{"compound": "SiSn", "space_group": "Pmma", "method": "vdW-DF-C09", "remark": "without LO-TO splitting", "highest Γ-point phonon frequency [cm^-1]": 410}